{"compound": "low-density amorphous structure of InGaZnO₄ at 4.75 grams per cubic centimetre", "system": "O atom (bonded to 2 In and 1 Ga; 3.06 Å from the defect) at an O vacancy holding one H (charge -1; as H on metal; the missing O was bonded to 1 In, 2 Ga and 1 Zn; nearest metals Ga at 1.9 Å, Ga at 2.2 Å, In at 2.3 Å, Ga at 2.9 Å and Zn at 3.0 Å)", "method": "DFT (r2SCAN)", "remark": "not checked against measurements; a learned potential made the glass; metals trap two of the electrons, and in HSE06 such forms are almost never as stable as charge +1; without the cell's charged background, about 0.2 eV higher per unit of positive charge; with the core hole its sign may differ", "initial-state O 1s binding-energy shift (relative to its element's mean in the defect-free film) [eV]": 0.17, "initial-state O 1s binding-energy shift (relative to the same atom without the defect) [eV]": 0.01}